gamma′-NbCo3, (111) surface, t_film = 8.3 Å / vdW-DF-cx / work function φ 4.6 eV
InTe, neutral In vacancy in a sheet, 36-atom cell / AM05 / work function φ 5.2 eV
Ni3IrGe2Si2 (space group I4mm), (100) surface, t_film = 11.6 Å / PBE / work function φ 4.7 eV
indium(III) antimonide (space group Pmmn), (010) surface, t_film = 14.6 Å / LDA / work function φ 4.6 eV [measured: InSb (F-43m): work function = 4.77 eV (300 K, photoelectric emission)]